| compound | symmetry | case | method | valence band maximum below the vacuum level [eV] |
|---|---|---|---|---|
| RbCuO(101) slab | I4/mmm | terminated by a half-occupied layer of Rb, with O beneath, from the bulk band edges | r2SCAN | 1.89 |